Calculated properties

Compound & System & Theory & Remark & Result \\
\hline
gas-phase reaction AlH2(dmap) → AlH2(CH3N(CH2)CH3) + CH3CHO & dmap: 1-dimethylamino-2-propoxide & RPBE//PBE0-D3(BJ) & the same calculation in ωB97M-V missed its lab check on main-group barriers & transition-state enthalpy relative to reactants at 298 K, one step 201.1 kJ/mol \\
diamond (carbon) & (O_C–Al_C) defect complex, in its lowest form at each charge & DFT-r2SCAN & - & defect relaxation volume in charge state -1 at EF = E_VBM 11.5 Å3; relaxation volume in charge state -1 with the Fermi level at the conduction band minimum 10.7 Å3; biaxial strain coefficient of the defect formation energy ((001) plane, tensile positive), lowest value over all orientations, charge state -1, Fermi energy at the valence-band edge -712 meV/%; max. slope of formation energy vs. (001) biaxial tensile strain across orientational variants of the defect, q = -1, EF = VBM -314 meV/%; lowest slope of formation energy vs. tensile strain among defect orientations, uniaxial stress along [110], charge -1, Fermi level at the valence band maximum -459 meV/%; maximum strain derivative of the defect formation energy over orientations, uniaxial tension along [110], charge state -1, Fermi level at the VBM -90 meV/% \\